Within PBE0-D3(BJ) on r2SCAN+rVV10 geometries, the reaction Si-O + HBr → Si-Br + H-O of one molecule with one Si-O bond in a-SiO2 (normal density, bond-switching model) (single reaction site picked for a low TS: breaking bond 1.64 Å, first shell of attacked Si 4 O, first shell of leaving O 2 Si, angle at leaving atom 113°) (remark: the glass is a bond-switching model; the highest of 2 saddles) is found to have a calculated Eg (Γ point, TS) of 6.90 eV.
Within HISS, a Si vacancy with added H near the interface of SiO2 on the polar faces of 4H-SiC (0.7 Å from the SiO2/4H-SiC(0001) Si-face interface (interface 1), on the 4H-SiC side) (remark: one site in one model; the same calculation in HSE06 missed its lab check) is found to have a thermodynamic charge-state transition energy (-2/-3) measured from the valence band top of 4H-SiC of 3.16 eV.
Within transition-state theory on r2SCAN+rVV10, S/InAs(110) (single adatom, bare surface) (remark: this method missed its lab check on barriers) is found to have a hopping rate per path in the second easiest direction at 25 °C of 2.7e-08 s⁻¹, a hopping rate per path in the second easiest direction at 100 °C of 0.00033 s⁻¹, a hopping rate per path in the second easiest direction at 250 °C of 15 s⁻¹ and a hopping rate per path in the second easiest direction at 400 °C of 5900 s⁻¹.
Within HISS, near-interfacial O_i defect in an a-HfO2/a-InGaZnO4 stack (interface 1, 1.1 Å into a-InGaZnO4, bonds to 1 Hf + 1 O + 1 Zn (q = +2) and to 2 In + 1 Zn (q = -2)) (remark: one site in one model; includes a wider rearrangement of the stack; the defect moves or rebonds away from this site; not converged with the cell's size; the same calculation in HSE06 missed its lab check) is found to have an Et − Ev (+2/-1), a-InGaZnO4 of 1.62 eV and an Et − Ev (-1/-2), a-InGaZnO4 of 2.38 eV.
A defect pair of Hf-site Sn and Hf-site Sr in monoclinic hafnia (ground-state configuration in each charge state) was studied in hybrid DFT (HSE06) (remark: not checked against measurements), where its lowest principal elastic dipole moment at charge -2 and EF = Ev (positive sign: defect expands the lattice) equals 13.7 eV, its intermediate principal value of the elastic dipole tensor (positive = expansive) for charge state -2, Fermi level at the VBM equals 16.4 eV and its largest principal value of the elastic dipole tensor in charge state -2 with the Fermi level at the VBM (positive for lattice expansion) equals 31.8 eV.
Within rev-vdW-DF2, the reaction Cu(acac)2(g) + 2 Al(CH3)3(g) → Cu(s) + 2 Al(acac)(CH3)2(g) + 2 CH3(g) (acac: acetylacetonate) (remark: this method missed its lab check, putting depositions too far uphill) is found to have a reaction energy from total electronic energies of -1.61 eV, a reaction free energy at 200 °C with each gas at 1 bar of -2.19 eV, a reaction free energy at 300 °C with each gas at 1 bar of -2.29 eV and a reaction free energy at 400 °C with each gas at 1 bar of -2.39 eV.
Within rev-vdW-DF2//r2SCAN+rVV10, the reaction O-H* + Ge(NMe2)4 → O-Ge(NMe2)3* + HNMe2 (first ligand exchange) on hydroxylated α-Al2O3(0001), with 15.3 bridging OH per nm² (1.37 nm² cell) (remark: not checked against measurements) is found to have a pre-reaction adsorption energy (negative = energetically favorable) of -0.97 eV, a net energy change from isolated reactants to isolated products of -0.56 eV, a net energy change from isolated reactants to isolated products at the most favorable site examined of -0.66 eV, a reaction energy ΔEr before product desorption, referenced to the separated reactants of -1.03 eV and an energy required to desorb the gaseous product of 0.47 eV.
an extra Mo atom in densified amorphous SiO2 (charge +2, Fermi level at mid-gap, mean over cells' lowest sites) was studied in r2SCAN+rVV10 on r2SCAN geometries (remark: not checked against measurements; the glass is a bond-switching model), where its solution energy relative to bulk Mo equals 4.48 eV and its solution energy referenced to the isolated Mo atom equals -1.51 eV.
An O atom (bonded to 4 In; 3.70 Å from the defect) at an O vacancy (charge +2; the missing O was bonded to 3 In; nearest metals In at 2.3 Å, In at 2.5 Å, In at 2.8 Å, In at 3.0 Å and In at 3.1 Å) in amorphous In-Ga-Zn oxide (In:Ga:Zn = 4:1:1) was studied in LAK on r2SCAN geometries (remark: such values missed their lab check; a learned potential made the glass), where its ¹⁷O NMR quadrupolar coupling parameter C_Q equals -2.09 MHz.
gaseous Mo(CNMe) (name: (methyl isocyanide)molybdenum) was studied in binary-encounter-Bethe (BEB) theory on G0W0 levels//ωB97X-D3(BJ) (remark: not checked against measurements; a ground state's spin is unsure), where its electron-impact ionisation rate coefficient for Maxwellian electrons at kT = 2 eV equals 2e-15 m³/s, its electron-impact ionisation rate coefficient for Maxwellian electrons at kT = 3 eV equals 9.5e-15 m³/s, its electron-impact ionisation rate coefficient for Maxwellian electrons at kT = 5 eV equals 3.9e-14 m³/s and its electron-impact ionisation rate coefficient for Maxwellian electrons at kT = 10 eV equals 1.4e-13 m³/s.
Within DFT (r2SCAN), AlP [F-43m] is found to have a Bader atomic charge on P, site with 4 Al neighbours of -2.13 e and a Bader atomic charge on Al, site with 4 P neighbours of 2.13 e.
the reaction Rh(acac)(cod)* → Rh(cyclo[CH2CH2CHCHCH2CHCHCH])(acac)* + H* on Rh(211) (acac: acetylacetonate, cod: 1,5-cyclooctadiene) was studied in optB88-vdW//rev-vdW-DF2 (remark: this method puts whole depositions too far uphill; an adsorbate's ring lies on the surface, and has nearly left its metal), where its energy change of the surface reaction, each species adsorbed on its own equals -0.80 eV.
Si–O bond cleavage in Si(OSiH3)(OH)F-OSiH3 (SiO2 cluster model) by OH⁻ and N(CH3)4⁺ in aqueous solution (associative mechanism, 3 additional explicit waters, preformed etchant complex at 1 mol/L) was studied in LC-ωPBE-D3(BJ)/SMD//B3LYP-D4 (remark: this method missed its lab check), where its largest free energy barrier at 25 °C measured from the reactants or any preceding minimum equals 62.6 kJ mol⁻¹ and its base-10 logarithm of the per-bond Eyring rate in s⁻¹ at 25 °C and a pre-associated etchant concentration of 1 mol L⁻¹ equals 1.8.
the gas-phase proton-transfer ligand exchange between WOCl4 and HN(CH3)2 forming WO(N(CH3)2)Cl3 + HCl was studied in transition-state theory with Eckart tunneling on PW6B95-D3(BJ)//ωB97X-D3(BJ) (remark: the same calculation in ωB97M-V missed its lab check on rates), where its log₁₀ of the second-order rate constant (cm³ molecule⁻¹ s⁻¹) in the infinite-pressure limit at 100 °C equals -19.0, its log₁₀ of the second-order rate constant (cm³ molecule⁻¹ s⁻¹) in the infinite-pressure limit at 200 °C equals -18.1, its log₁₀ of the second-order rate constant (cm³ molecule⁻¹ s⁻¹) in the infinite-pressure limit at 300 °C equals -17.4 and its log₁₀ of the second-order rate constant (cm³ molecule⁻¹ s⁻¹) in the infinite-pressure limit at 400 °C equals -16.9.
TiCl4/Al3Ti(110) (Al termination, C2H5 precoverage 5.7 nm⁻²) (surface cell area 1.4 nm²) was studied in r2SCAN+rVV10//rev-vdW-DF2 (remark: the same calculation in rev-vdW-DF2 missed its lab check on clean surfaces), where its adsorption energy (negative values indicate binding) equals -0.38 eV.
Within DFT (r2SCAN), a defect pair of Si-site Mg and Si on the N site in β-silicon nitride (net charge +3, at the N lattice position having 3 Si atoms 1.73 to 1.74 Å away) (remark: such values missed their lab check) is found to have a nitrogen 1s initial-state core-level shift (CLS) in binding energy with respect to the pristine crystal, for the one atom with the lower value among 2 inequivalent types 2.4 Å from the center of the defect of 2.25 eV, an initial-state N 1s core-level shift (CLS, binding-energy scale) from pristine bulk for one atom in the shell 2.4 Å from the defect center, higher in value of the shell's 2 site classes of 2.31 eV, a N 1s initial-state CLS (binding-energy scale, perfect-crystal reference) of one atom at a distance of 2.5 Å from the defect centre of 1.80 eV, a N 1s initial-state CLS (binding-energy scale, perfect-crystal reference) of one atom at a distance of 2.6 Å from the defect centre of 1.75 eV, a N 1s initial-state CLS (binding-energy scale, perfect-crystal reference) of one atom at a distance of 3.0 Å from the defect centre of 1.40 eV and a nitrogen 1s initial-state core-level shift (CLS) in binding energy with respect to the pristine crystal, for the one atom with the lower value among 2 inequivalent types 3.1 Å from the center of the defect of 1.38 eV.
Within DFT (r2SCAN), a defect pair of a C monovacancy and H at an interstitial site in 4H-silicon carbide (at a hexagonal (h) C lattice site, total spin moment 1 μB in the +2 charge state and 0 μB in the +1 charge state, a metastable rather than ground state in the +1 charge state) (remark: one charge is never the lowest (negative U); such values missed their lab check) is found to have a lattice relaxation energy in charge state +2, starting from the relaxed structure of charge state +1 of 0.64 eV, a Huang–Rhys factor on the q = +2 potential energy surface, starting from the q = +1 structure of 15, an effective phonon energy at charge +2, +2/+1 configuration coordinate of 38 meV, a lattice relaxation energy in charge state +1, starting from the relaxed structure of charge state +2 of 0.59 eV, a Huang–Rhys factor on the q = +1 potential energy surface, starting from the q = +2 structure of 13 and an effective phonon energy at charge +1, +2/+1 configuration coordinate of 41 meV.
Within DD-RSH-CAM, O-site As in tetragonal PTO (lattice site of multiplicity 1 and Wyckoff letter b, bonded to 1 Ti, bond lengths averaging 1.76 Å) (remark: a further charge may be stable; this method missed its lab check) is found to have a highest stable charge state of 7 e.
Within DFT (PBEsol), barium fluoride (BaF2) [Fm-3m] (C1 fluorite lattice, fully relaxed shear along [11-2] on the (111) plane) (remark: not checked against measurements; in r2SCAN an instability sets in before the peak; the crystal gives way abruptly) is found to have an engineering shear strain at peak shear stress of 35 %.
Within HSE06 ΔSCF on r2SCAN+rVV10 geometries, a Cl atom (in C2H6AlCl; bonded to Al, and to Si of the surface) of reacted AlMe2Cl (turned into C2H6AlClF (with F from the slab, on Si)) on fluorine-passivated Si(111) surface with one F per outermost Si atom (adsorbate coverage of 0.87 per nm²) (remark: not checked against measurements; an idealized termination; other products may be lower) is found to have a ΔEB(Cl 2p3/2) relative to gaseous Me2AlCl, Cl bonded to Al of 0.73 eV.
Within r2SCAN on r2SCAN+rVV10 geometries, intact adsorbed butanal on bare (110)-oriented tungsten surface (adsorbate coverage of 0.88 per nm²) is found to have a work function Φ of the adsorbate/substrate system of 4.20 eV.
scandium replacing one silicon atom in the topmost atomic plane of the nickel/silicon-terminated (010) surface of NiSi (b < a < c setting) was studied in r2SCAN+rVV10 on rescaled rev-vdW-DF2 geometries (remark: the same calculation in rev-vdW-DF2 missed its lab check on pure metals), where its ΔE_sub (Sc from Sc(s), Si to Si(s)) equals -1.11 eV and its ΔE_seg (this site minus the equivalent site at 5.0 Å depth) equals -1.46 eV.
Within DFT (r2SCAN), an O atom (bonded to 1 In and 2 Ga; 3.69 Å from the defect) at an O vacancy holding one H (charge +1; as H on metal; the missing O was bonded to 2 In, 1 Ga and 1 Zn; nearest metals Ga at 2.1 Å, In at 2.2 Å, Zn at 2.3 Å, In at 2.9 Å and Ga at 3.5 Å) in amorphous oxide with a metal composition of In:Ga:Zn = 2:3:1 (remark: such values missed their lab check; a learned potential made the glass) is found to have a ¹⁷O NMR quadrupolar coupling parameter C_Q of 5.22 MHz and an electric-field-gradient (EFG) asymmetry η of 0.37.
Within harmonic transition-state theory on r2SCAN+rVV10//rev-vdW-DF2, the reaction SiH3N(CH3)2* → N(CH3)2* + SiH3* on Si-terminated IrSi(011) (axes b < a < c) precovered with 7.6 Cl per nm² (surface cell area 1.57 nm²) (remark: the same calculation in rev-vdW-DF2 missed its lab check on clean surfaces' barriers; the layer rearranges into a higher form than its reference, and a lower one may exist; may be too fast, as any rise to the separated fragments isn't counted) is found to have a log10 γ (reaction probability per gas-phase collision with the surface, no blocking by the layer, 300 °C) of -19.8.